Relaxed structures from a DFT study of an O vacancy near the interface of HfO2/SiO2 on Si(001)

They can include metastable forms and reference structures, such as a clean host or a free molecule. Learned potentials proposed many of the starting structures, and made any amorphous part.

A periodic cell (H8Hf66O259Si244, charge +1, net moment 1 μB), relaxed in HSE06:
577
Lattice="10.8885 10.8885 0 -10.8885 10.8885 0 1.0762 -0.3654 37.9438" pbc="T T T"
O -8.031 13.616 0.149
O 2.86 13.618 0.141
O -2.564 8.115 0.194
O -2.565 18.999 0.202
Si -1.425 9.272 0.264
Si -6.856 14.741 0.3
Si 4.035 14.741 0.29
Si -1.424 20.153 0.271
Si 1.597 1.736 0.429
Si 2.006 7.061 0.378
Si -6.789 9.386 0.425
Si 4.108 9.392 0.428
Si 1.6 12.622 0.417
Si 2.003 17.94 0.386
Si -3.686 6.981 0.492
Si -3.685 17.864 0.502
Si -1.71 3.576 0.622
Si -3.384 12.684 0.572
Si 7.509 12.688 0.582
Si -1.712 14.461 0.616
Si 0.244 8.154 1.547
Si -8.062 10.942 1.62
Si 2.83 10.946 1.619
Si 0.243 19.036 1.554
Si 3.023 5.465 1.719
Si -5.254 8.197 1.744
Si 5.636 8.196 1.749
Si -2.41 10.906 1.713
Si 8.482 10.905 1.715
Si -5.216 13.667 1.662
Si 5.672 13.67 1.662
Si 3.028 16.347 1.721
Si -2.581 5.391 1.795
Si -2.578 16.273 1.8
Si 0.102 2.768 1.861
Si 0.103 13.652 1.85
Si -1.103 6.797 2.991
Si -9.361 9.535 2.999
Si 1.529 9.538 2.995
Si -3.856 9.573 3.045
Si 7.035 9.572 3.048
Si -6.618 12.265 2.977
Si 4.271 12.268 2.977
Si -1.103 17.68 2.996
Si 1.56 4.162 3.07
Si -6.544 6.801 3.124
Si 4.342 6.802 3.124
Si 1.559 15.045 3.067
Si -1.105 1.292 3.19
Si -3.963 4.112 3.154
Si -1.104 12.181 3.185
Si -3.963 14.995 3.156
Si -2.54 2.71 4.43
Si 0.21 5.492 4.436
Si -7.976 8.19 4.381
Si -2.484 8.166 4.365
Si 2.911 8.193 4.38
Si -5.259 10.916 4.38
Si 5.63 10.917 4.38
Si -7.96 13.628 4.374
Si -2.538 13.596 4.43
Si 2.928 13.627 4.374
Si 0.213 16.376 4.437
Si -2.484 19.052 4.367
Si -5.245 5.468 4.533
Si -10.633 10.836 4.493
Si 0.256 10.838 4.489
Si -5.246 16.355 4.531
Si -1.157 4.092 5.765
Si 4.252 4.08 5.796
Si -3.831 6.836 5.797
Si 1.568 6.847 5.772
Si -6.603 9.543 5.754
Si -1.152 9.497 5.787
Si 4.285 9.543 5.754
Si -9.282 12.26 5.781
Si -3.906 12.252 5.772
Si 1.606 12.259 5.781
Si 6.981 12.253 5.772
Si -1.156 14.978 5.766
Si 4.251 14.969 5.796
Si -3.832 17.722 5.797
Si 1.568 17.733 5.772
Si -1.152 20.384 5.789
Si 0.213 2.728 7.122
Si 2.909 5.472 7.125
Si -5.227 8.19 7.128
Si 5.66 8.19 7.128
Si -2.525 10.885 7.103
Si 8.362 10.885 7.103
Si -5.25 13.617 7.131
Si 0.213 13.615 7.123
Si 5.636 13.617 7.131
Si 2.909 16.359 7.126
Si -2.496 5.448 7.155
Si 0.207 8.159 7.157
Si -7.937 10.905 7.152
Si 2.951 10.905 7.152
Si -2.496 16.335 7.155
Si 0.207 19.045 7.157
Si -1.173 1.36 8.462
Si -3.889 4.08 8.486
Si 1.561 4.114 8.477
Si -6.594 6.808 8.478
Si -1.144 6.806 8.525
Si 4.294 6.809 8.479
Si -9.317 9.527 8.487
Si -3.86 9.546 8.49
Si 1.572 9.528 8.489
Si 7.026 9.546 8.49
Si -1.172 12.248 8.464
Si -6.573 12.266 8.513
Si 4.314 12.265 8.514
Si -3.888 14.969 8.488
Si 1.561 15.001 8.479
Si -1.144 17.693 8.526
Si 2.954 2.784 9.823
Si -5.242 5.444 9.848
Si 5.648 5.445 9.849
Si -7.936 8.178 9.846
Si 2.952 8.179 9.847
Si 0.168 10.867 9.817
Si 11.057 10.866 9.814
Si -2.539 13.594 9.843
Si 8.348 13.593 9.84
Si 2.952 13.67 9.826
Si 0.211 5.441 9.873
Si -2.521 8.176 9.865
Si 8.366 8.176 9.865
Si -5.193 10.91 9.857
Si 5.693 10.909 9.859
Si 0.211 16.328 9.874
Si 1.564 1.376 11.054
Si 1.562 12.264 11.061
Si -1.202 4.081 11.178
Si -3.901 6.814 11.201
Si 1.587 6.818 11.205
Si 6.987 6.815 11.205
Si -6.532 9.529 11.183
Si 4.356 9.53 11.187
Si 9.706 9.535 11.249
Si -1.2 14.969 11.183
Si 1.586 17.706 11.205
Si 4.316 4.104 11.257
Si -1.182 9.536 11.251
Si -3.86 12.244 11.273
Si 7.028 12.243 11.273
Si 4.315 14.991 11.257
Si 0.176 2.65 12.412
Si -7.92 10.97 12.382
Si 2.966 10.968 12.389
Si 0.175 13.539 12.422
Si -2.551 5.46 12.55
Si 2.966 5.515 12.593
Si -5.206 8.175 12.617
Si 0.22 8.17 12.563
Si 5.683 8.177 12.622
Si -5.212 13.616 12.64
Si 5.676 13.615 12.641
Si -2.549 16.351 12.554
Si 2.965 16.4 12.593
Si 0.22 19.059 12.562
Si -2.557 10.847 12.684
Si 8.332 10.845 12.682
Si 1.532 4.037 13.687
Si -9.218 9.601 13.724
Si 1.667 9.598 13.733
Si 1.533 14.927 13.697
Si -1.161 6.81 13.907
Si -6.609 12.197 13.908
Si -1.102 12.206 13.914
Si 4.279 12.198 13.911
Si 9.792 12.206 13.905
Si -1.157 17.701 13.913
Si -6.633 6.915 14.033
Si 4.253 6.919 14.039
Si -3.874 15.01 14.001
Si 7.014 15.009 14
Si -3.884 9.474 14.133
Si 7.008 9.476 14.138
Si 2.623 2.512 15.044
Si 0.044 5.174 15.041
Si 0.567 0.182 15.142
Si 2.622 13.398 15.052
Si 0.043 16.064 15.05
Si -2.16 2.965 15.155
Si -7.606 8.771 15.194
Si 3.284 8.778 15.206
Si -5.791 10.397 15.211
Si 5.102 10.401 15.214
Si 0.561 11.067 15.15
Si -2.165 13.857 15.165
Si -5.03 5.759 15.297
Si 5.86 5.762 15.296
Si -2.65 7.838 15.442
Si 8.243 7.839 15.451
O 1.566 1.392 15.589
O -1.048 4.078 15.648
O 1.562 12.278 15.588
O -1.052 14.97 15.654
O -3.829 6.761 15.759
O 7.064 6.761 15.757
H 0.829 5.8 16.127
H 0.822 16.688 16.142
O 3.056 3.324 16.386
O 3.048 14.193 16.405
O -2.731 13.093 16.496
O 8.165 13.083 16.484
O 0.324 21.134 16.544
O 0.325 10.254 16.559
H -5.514 10.824 16.613
H 5.379 10.83 16.615
O 5.14 5.381 16.707
O 2.511 8.671 16.683
O 5.133 16.265 16.707
O 2.5 19.535 16.664
O -1.972 8.097 16.927
O -1.974 18.977 16.943
Si 1.297 9.367 17.525
Si 1.297 20.247 17.507
Si 2.586 3.388 17.927
Si 2.577 14.261 17.946
O -4.429 14.407 17.935
O 6.457 14.396 17.911
O 1.064 3.982 18.05
O -0.849 5.92 17.966
Si -3.029 13.6 17.997
Si 7.86 13.595 17.982
O -0.845 16.809 18.001
Si 5.312 4.637 18.116
O 1.061 14.869 18.07
Si 5.306 15.508 18.109
Si -1.089 7.509 18.161
O 0.348 8.245 18.2
Si -1.089 18.4 18.181
O 0.347 19.14 18.206
O -1.676 3.484 18.467
O -1.673 14.37 18.482
O 3.817 4.215 18.615
Si -0.392 4.496 18.606
O -8.223 12.798 18.552
O 2.646 12.789 18.586
O 3.817 15.087 18.621
Si -0.391 15.382 18.634
O -8.908 10.258 18.668
O 1.958 10.258 18.707
O 7.5 12.369 18.946
O -3.395 12.368 18.954
O -4.956 5.538 19.292
O 5.939 5.568 19.289
Si -8.822 11.648 19.49
Si 2.052 11.645 19.537
O -1.86 7.744 19.603
O -1.853 18.646 19.625
O 0.561 1.251 19.872
O 0.551 12.142 19.931
O -4.227 10.074 19.984
O 6.669 10.073 19.968
O -0.18 4.726 20.183
Si 7.542 11.428 20.239
O -0.176 15.602 20.213
Si -3.358 11.432 20.25
O -1.774 11.133 20.489
O 9.129 11.121 20.463
Si -4.525 5.168 20.803
O -7.955 11.484 20.843
Si -4.505 16.077 20.798
O 2.915 11.484 20.89
Si -0.49 1.014 21.045
O -3.082 4.527 21.106
Si -0.512 11.911 21.094
O -3.064 15.429 21.093
Si -1.671 7.975 21.194
Si -1.683 18.874 21.22
Hf -4.885 8.785 21.296
Hf 6 8.793 21.282
O -5.603 15.046 21.435
O -4.524 6.644 21.498
O 6.367 6.658 21.506
O 5.267 15.041 21.467
O -0.511 8.934 21.592
O -3.835 12.106 21.634
O 7.071 12.103 21.622
O -0.53 19.831 21.639
O 3.261 5.768 21.675
O 3.249 16.646 21.703
Hf -1.175 4.444 21.788
Hf -1.174 15.349 21.822
O -0.849 2.399 21.885
O -6.732 8.233 21.878
O 4.152 8.244 21.899
O -0.866 13.296 21.935
O -1.547 6.56 22.045
O -3.021 8.532 22.018
O 7.851 8.552 22.03
O -1.568 17.462 22.072
O 2.862 3.153 22.166
Si 3.898 4.374 22.19
O 1.558 7.697 22.166
O 2.83 14.049 22.222
Si 3.882 15.257 22.234
O 1.566 18.601 22.166
O 0.182 0.28 22.328
Si 3.024 7.193 22.379
O 0.12 11.155 22.386
Si 3.026 18.085 22.381
O -5.461 10.257 22.582
O 5.433 10.252 22.574
Hf -7.74 11.925 22.744
Hf 3.112 11.936 22.801
O 0.408 4.782 23.109
Hf 0.69 9.227 23.129
Hf 0.713 20.134 23.135
O 0.378 15.698 23.165
Hf -3.297 6.617 23.284
O -8.27 9.971 23.286
O 2.579 9.961 23.3
Hf -3.309 17.534 23.321
Hf -4.307 11.74 23.515
Hf 6.577 11.747 23.506
O -5.988 12.829 23.579
O 4.891 12.836 23.56
O 1.61 1.811 23.72
O 1.548 12.705 23.747
O 3.852 4.595 23.848
O -4.42 15.91 23.827
Hf -0.437 1.547 23.938
O -2.016 4.845 23.917
O -4.403 5.02 23.867
O 3.848 15.485 23.89
O 3.36 7.212 24.05
O -4.988 7.613 24.022
Hf -0.482 12.421 23.998
O -2.51 12.894 24.015
O 8.42 12.857 24.002
O -2.04 15.773 23.965
O 5.884 7.62 24.055
Hf -6.43 9.201 24.132
Hf 4.449 9.196 24.113
O 3.365 18.111 24.053
Hf 1.859 3.822 24.154
Hf 1.82 14.719 24.198
Hf -0.414 6.012 24.654
O -2.115 7.407 24.735
O 0.577 7.832 24.659
O 10.662 10.625 24.739
Hf -0.464 16.944 24.727
O 0.581 18.736 24.672
O -0.385 10.584 24.786
O -2.16 18.351 24.779
O -4.645 10.15 24.91
O 6.198 10.183 24.901
Hf 5.041 5.929 24.989
Hf -3.384 14.53 25.021
Hf 7.522 14.49 25.011
Hf 5.049 16.837 25
O -7.143 11.213 25.092
O 3.687 11.27 25.055
O 0.13 3.068 25.247
O 0.094 13.951 25.292
O 1.411 5.491 25.405
O 6.572 12.599 25.513
O 1.37 16.384 25.46
O -4.314 12.558 25.561
Hf -6.369 13.11 25.692
Hf 4.538 13.116 25.69
O 2.711 3.019 25.895
O 2.699 13.891 25.914
O -5.305 14.899 25.928
Hf 2.158 7.332 26.01
O -7.157 8.765 26.036
O 3.683 8.81 26.011
O 5.615 14.946 25.978
Hf 2.158 18.212 26.016
O 6.706 6.281 26.329
O -4.218 6.412 26.391
O 3.764 6.049 26.512
O 8.613 9.799 26.515
O 3.751 16.918 26.508
O -1.022 5.974 26.563
O -1.102 16.906 26.605
Hf -2.447 7.454 26.729
Hf 6.828 10.667 26.749
Hf -4.146 10.806 26.749
Hf 8.308 7.606 26.777
O -2.49 9.643 26.762
Hf -0.456 10.387 26.84
Hf 10.541 10.44 26.793
O 1.373 11.647 26.848
O 1.483 0.781 26.881
O -2.884 3.807 26.899
O 1.26 9.142 26.868
Hf -7.841 10.47 26.92
Hf 2.981 10.511 26.88
O -2.912 14.662 26.923
O 1.308 20.03 26.878
O -0.945 1.471 27.051
O -1.041 12.307 27.063
Hf 0.948 2.716 27.16
Hf 0.932 13.597 27.185
O 4.669 11.842 27.334
O -6.179 11.839 27.354
O 6.509 8.853 27.558
Hf -4.369 4.953 27.906
Hf -4.363 15.849 27.914
O -0.832 7.917 27.994
O -0.895 18.855 28
O 1.954 6.912 28.058
O 1.939 17.8 28.067
O -0.485 3.922 28.205
O -3.65 12.079 28.232
O 7.251 12.069 28.167
O -0.503 14.818 28.2
O 2.243 3.809 28.319
O 2.238 14.694 28.325
Hf -2.019 13.419 28.403
Hf 8.872 13.412 28.373
Hf 3.399 5.486 28.498
O -2.785 6.167 28.514
O -5.979 14.627 28.491
O 4.911 14.645 28.51
Hf 3.388 16.371 28.496
O -2.847 17.098 28.549
Hf -0.916 16.774 28.74
Hf -0.856 5.856 28.778
O 5.227 6.439 28.849
O -5.672 6.496 28.814
O 2.786 9.75 28.848
O -8.073 9.71 28.886
O -0.278 10.323 28.898
O 10.634 10.345 28.875
Hf 0.883 8.533 28.977
Hf 0.848 19.42 28.978
Hf -5.304 12.835 29.238
Hf 5.587 12.797 29.202
O 0.924 12.772 29.348
O 0.925 1.891 29.371
Hf -5.256 8.432 29.423
Hf 5.763 8.38 29.391
O -3.588 14.398 29.43
O 7.306 14.392 29.399
O 5.399 10.536 29.645
O -5.518 10.541 29.675
O -7.178 12.44 29.905
O 3.723 12.435 29.893
O 0.233 6.958 30.116
O 0.176 17.861 30.109
Hf 2.34 3.019 30.215
Hf 2.349 13.89 30.211
O -3.582 8.301 30.282
O -1.609 12.791 30.28
O 9.266 12.787 30.256
O 2.883 5.141 30.374
O 7.371 8.253 30.376
O 2.887 16.034 30.376
Hf 3.594 10.403 30.519
Hf -7.335 10.438 30.555
Hf 0.008 11.397 30.595
Hf 10.887 11.4 30.583
O -1.322 4.688 30.75
O -1.336 15.568 30.755
O -6.491 8.528 30.924
O 4.409 8.529 30.891
O 0.961 9.394 30.882
O 0.943 20.279 30.883
O 5.861 13.41 31.238
O -5.038 13.419 31.263
Hf -2.951 14.169 31.42
Hf 7.933 14.158 31.397
O 1.94 0.878 31.622
O 1.944 11.781 31.603
O 1.065 3.728 31.683
O 1.067 14.606 31.673
Si 7.713 8.44 31.942
Si -3.173 8.457 31.852
Si -0.301 4.54 31.987
Si -0.301 15.418 31.975
O 3.512 3.428 32.061
O -3.813 4.949 32.072
O -1.703 7.906 32.053
Hf 0.29 7.908 32.138
O 3.524 14.318 32.051
O -3.814 15.844 32.097
Hf 0.275 18.79 32.148
O -1.712 18.772 32.184
O 2.409 7.253 32.263
O -3.413 9.992 32.265
O 7.463 9.982 32.326
O -1.001 11.008 32.282
O 9.877 11.001 32.27
O 2.408 18.139 32.279
Hf 2.529 5.23 32.471
Si -6.066 13.523 32.53
Si 4.836 13.519 32.511
Hf 2.522 16.108 32.464
O 0.353 5.86 32.626
O -3.064 12.623 32.629
O 7.828 12.624 32.621
O 0.363 16.737 32.611
O -4.34 7.62 32.693
O -7.683 9.876 32.717
O 3.212 9.878 32.695
O 6.511 7.62 32.76
O 4.731 5.989 32.944
Si -2.477 11.159 32.919
Si 8.413 11.163 32.93
O -6.651 12.042 32.884
O 4.249 12.042 32.867
Hf -6.845 7.986 33.019
Hf 4.065 7.997 32.971
Si -8.156 11.397 33.021
Si 2.743 11.399 32.993
O 4.752 16.899 32.957
O -1.117 3.632 33.086
Si -4.486 5.987 33.076
Si 6.379 5.972 33.106
O -1.114 14.514 33.083
O 0.267 8.749 33.924
O -5.467 14.226 33.866
O 5.433 14.22 33.852
O 0.291 19.617 33.941
O 1.905 0.808 34.331
O 1.918 11.698 34.308
O 2.447 5.245 34.423
O 2.452 16.125 34.419
O -3.692 5.889 34.492
O 7.176 5.869 34.52
O -2.652 10.964 34.534
O 8.268 10.987 34.549
Si -0.904 14.34 34.747
Si -0.905 3.466 34.752
O 3.426 7.656 34.817
O 3.404 18.535 34.851
O 0.618 2.911 35.094
O 0.623 13.793 35.086
O -1.631 7.486 35.237
O -2.089 13.39 35.246
O -1.636 18.359 35.247
O 3.479 2.547 35.34
O -1.264 4.936 35.299
O 3.486 13.437 35.328
O 8.791 13.418 35.259
O -1.276 15.805 35.299
Si 2.449 6.495 35.445
Si -0.142 8.167 35.365
Si -5.784 13.695 35.394
Si 5.111 13.696 35.381
Si -0.145 19.034 35.375
Si 1.947 1.976 35.469
Si -2.409 6.089 35.481
O -4.692 12.474 35.513
O 6.202 12.476 35.511
Si 1.956 12.858 35.453
Si -2.417 16.962 35.491
Si 2.433 17.358 35.461
Si -3.082 12.139 35.559
Si 7.813 12.155 35.569
O 0.942 7.023 35.707
O 0.924 17.875 35.723
O -0.09 9.235 36.612
O -5.456 14.69 36.639
O 5.434 14.692 36.629
O -0.086 20.107 36.617
O 1.862 1.275 36.921
O 2.86 5.925 36.906
O 1.872 12.156 36.906
O 2.85 16.791 36.92
O -3.04 6.025 36.97
O -3.037 16.899 36.985
O -2.743 11.688 37.059
O 8.15 11.699 37.067
H -0.161 3.629 37.23
H -5.071 9.591 37.153
H 5.831 9.597 37.16
H -0.166 14.518 37.225
O -6.795 7.887 37.896
O 4.1 7.897 37.897
